Simulation summary

r2SCAN with HSE06 band edges predicts that Eu$_{Ba}$ in tetragonal BTO (#99) (at the allowed chemical potentials that minimize its formation energy) (remark: By its imaginary polar vibration the perfect crystal would distort at 0 K, and these numbers are for the undistorted form) has a formation energy with Fermi level in mid gap of -0.28 eV.

r2SCAN with HSE06 band edges predicts that Ti$_{Al}$ in Al$_4$SiO$_8$ (#12) (Wyckoff position 4i (0.24, 0, 0.64), at the chemical potential limit that most favours the defect) has a formation energy with Fermi level in mid gap of 0.40 eV.

r2SCAN with HSE06 band edges gives W$_{Ta}$ in Sr$_2$TaN$_3$ (#36) (at the allowed chemical potentials that minimize its formation energy) (remark: further charges may be stable) a formation energy with Fermi level in mid gap of -0.25 eV.

r2SCAN with HSE06 band edges gives Cl$_{O}$ in β-K2SO4-type barium orthosilicate (growth environment most conducive to this defect, lattice site 4c (0.19, 0.25, 0.43)) (remark: further charges may be stable) a formation energy with Fermi level in mid gap of 1.90 eV.